Calculated properties

With HSE06 hybrid DFT, we obtain for AlRb₃F₆ (Fm-3m, cubic) a calculated band gap of 8.49 eV.